DFT results

* Ag on Ru's site in amorphous Ru46W28N26, mean over sites: r²SCAN (remark: not checked against measurements; a learned potential made the glass; only 1 site gave a value; sites were chosen for an easy hop of the host's atom) binding energy to a neighboring Ru vacancy (positive = attractive) 0.71 eV, jump barrier into an adjacent ruthenium vacancy 0.11 eV
* P on Ru's site in amorphous Ru72B28, mean over sites: r²SCAN (remark: not checked against measurements; a learned potential made the glass; some hops differ from the host atom's; sites were chosen for an easy hop of the host's atom) binding energy to a neighboring Ru vacancy (positive = attractive) 0.37 eV